First-principles data

Task: estimate the CCSD(T)//ωB97X-D3(BJ) result for gaseous BMe2(OMe) (name: methoxydimethylborane) (remark: not checked against measurements).
Answer: VIE 10.58 eV and adiabatic ionization potential 9.71 eV

Q: What does CCSD(T)//ωB97X-D3(BJ) give for gaseous InCl2(SMe) (name: dichloro(methanethiolato)indium) (remark: not checked against measurements)?
A: The VIE is 9.76 eV, the adiabatic ionization potential is 9.27 eV, the EA_v is 0.70 eV, the adiabatic electron affinity is 1.97 eV and the VDE of the anion is 3.16 eV.

Q: What does ωB97M-V//ωB97X-D3(BJ) give for gaseous GaCl (name: gallium monochloride)?
A: The VIE is 9.99 eV.

Task: estimate the r²SCAN-D4//ωB97X-D3(BJ) result for gaseous WF5(OtBu) (name: (tert-butoxo)pentafluorotungsten) (remark: not checked against measurements).
Answer: VIE 11.19 eV, EA_v 1.31 eV, adiabatic electron affinity 1.92 eV and VDE of the anion 2.43 eV

Task: estimate the ωB97M-V//ωB97X-D3(BJ) result for gaseous RhOI2 (name: diiodooxorhodium) (remark: not checked against measurements).
Answer: VIE 9.37 eV and adiabatic electron affinity 3.70 eV

Q: What does r²SCAN-D4//ωB97X-D3(BJ) give for gaseous FeBr(CO)3 (name: bromotricarbonyliron) (remark: not checked against measurements; a ground state's spin is unsure)?
A: The VIE is 8.70 eV, the adiabatic ionization potential is 8.55 eV, the EA_v is 1.67 eV and the adiabatic electron affinity is 3.01 eV.

Q: What does B2GP-PLYP-D3(BJ)//ωB97X-D3(BJ) give for gaseous ZnMe(O2CH) (name: (formato)(methyl)zinc) (remark: not checked against measurements)?
A: The VIE is 10.48 eV, the adiabatic ionization potential is 9.79 eV, the adiabatic electron affinity is 0.07 eV and the VDE of the anion is 1.15 eV.

Q: What does B2GP-PLYP-D3(BJ)//ωB97X-D3(BJ) give for gaseous RhH2Cl (name: chlorodihydridorhodium) (remark: not checked against measurements; a species has a lower, rearranged form)?
A: The VIE is 9.51 eV, the EA_v is 1.29 eV and the adiabatic electron affinity is 2.38 eV.

Task: estimate the CCSD(T)//ωB97X-D3(BJ) result for gaseous SeH(NCO) (name: hydrido(isocyanato)selenium) (remark: not checked against measurements).
Answer: VIE 9.34 eV, adiabatic ionization potential 9.18 eV, adiabatic electron affinity 1.54 eV and VDE of the anion 3.31 eV

Task: estimate the B2GP-PLYP-D3(BJ)//ωB97X-D3(BJ) result for gaseous Mo(MeCp)2 (name: bis(methylcyclopentadienyl)molybdenum).
Answer: VIE 5.86 eV

Task: estimate the PBE0-D3(BJ)//ωB97X-D3(BJ) result for gaseous In(allyl)Me2 (name: (allyl)dimethylindium) (remark: not checked against measurements).
Answer: VIE 7.85 eV, adiabatic ionization potential 6.93 eV, adiabatic electron affinity EA_ad (anion undergoes rearrangement) 0.51 eV and anion VDE (rearranged anion structure) 1.17 eV

Task: estimate the PBE0-D3(BJ)//ωB97X-D3(BJ) result for gaseous ZrMeF2 (name: difluoro(methyl)zirconium) (remark: not checked against measurements).
Answer: VIE 7.60 eV, adiabatic ionization potential 7.25 eV, EA_v 0.64 eV, adiabatic electron affinity 0.69 eV and VDE of the anion 0.75 eV

Q: What does ωB97M-V//ωB97X-D3(BJ) give for gaseous Te(NH2)2 (name: diamidotellurium) (remark: not checked against measurements)?
A: The VIE is 8.32 eV, the adiabatic ionization potential is 7.77 eV, the adiabatic electron affinity is 0.16 eV and the VDE of the anion is 1.59 eV.

Q: What does ωB97M-V//ωB97X-D3(BJ) give for gaseous Zr(OEt)4 (name: tetraethoxozirconium) (remark: not checked against measurements)?
A: The VIE is 9.49 eV and the adiabatic ionization potential is 8.73 eV.

Task: estimate the PBE0-D3(BJ)//ωB97X-D3(BJ) result for gaseous Ti(OH)3 (name: trihydroxotitanium) (remark: not checked against measurements).
Answer: VIE 7.67 eV, adiabatic ionization potential 7.34 eV, adiabatic electron affinity 0.06 eV and VDE of the anion 0.79 eV

Task: estimate the ωB97M-V//ωB97X-D3(BJ) result for gaseous ScCl2I (name: dichloroiodoscandium) (remark: not checked against measurements).
Answer: VIE 9.97 eV, adiabatic ionization potential 9.65 eV and adiabatic electron affinity 2.11 eV

Q: What does B2GP-PLYP-D3(BJ)//ωB97X-D3(BJ) give for gaseous AlBr2 (name: aluminium dibromide) (remark: not checked against measurements)?
A: The VIE is 8.47 eV, the EA_v is 1.85 eV, the adiabatic electron affinity is 2.40 eV and the VDE of the anion is 2.91 eV.

Task: estimate the r²SCAN-D4//ωB97X-D3(BJ) result for gaseous Ir(CO)(PH3) (name: carbonyl(phosphine)iridium) (remark: not checked against measurements).
Answer: VIE 7.79 eV and VDE of the anion 1.92 eV

Task: estimate the PBE0-D3(BJ)//ωB97X-D3(BJ) result for gaseous InH2(OSiMe3) (name: dihydrido(trimethylsiloxo)indium) (remark: not checked against measurements).
Answer: VIE 9.28 eV, adiabatic ionization potential 8.48 eV, EA_v 0.29 eV, adiabatic electron affinity 0.90 eV and VDE of the anion 1.84 eV

Task: estimate the PBE0-D3(BJ)//ωB97X-D3(BJ) result for gaseous InCl(PH3) (name: chloro(phosphine)indium) (remark: not checked against measurements).
Answer: VIE 8.72 eV, adiabatic ionization potential 8.16 eV, EA_v 0.31 eV, adiabatic electron affinity 0.43 eV and VDE of the anion 0.51 eV

Task: estimate the r²SCAN-D4//ωB97X-D3(BJ) result for gaseous AlH3(OMe2) (name: (dimethyl ether)trihydridoaluminium) (remark: not checked against measurements).
Answer: VIE 9.52 eV and adiabatic ionization potential 8.48 eV

Q: What does r²SCAN-D4//ωB97X-D3(BJ) give for gaseous BMe2(OAc) (name: (acetato)dimethylborane) (remark: not checked against measurements)?
A: The VIE is 10.25 eV and the adiabatic ionization potential is 9.17 eV.

Task: estimate the r²SCAN-D4//ωB97X-D3(BJ) result for gaseous ZrH2Cl2 (name: dichlorodihydridozirconium) (remark: not checked against measurements).
Answer: VIE 10.72 eV, adiabatic ionization energy (rearranged cation) 8.30 eV, EA_v 1.04 eV, adiabatic electron affinity 1.37 eV and VDE of the anion 1.61 eV

Task: estimate the r²SCAN-D4//ωB97X-D3(BJ) result for gaseous RuCpMe (name: (cyclopentadienyl)(methyl)ruthenium) (remark: not checked against measurements).
Answer: VIE 7.03 eV and adiabatic ionization potential 6.75 eV